Calculated properties

r²SCAN predicts that ZrIr₆Si₄ (No. 187) has an average QTAIM atomic volume of Zr of 13.5 Å3, an average QTAIM atomic volume of Ir of 18.6 Å3 and an average QTAIM atomic volume of Si of 8.3 Å3.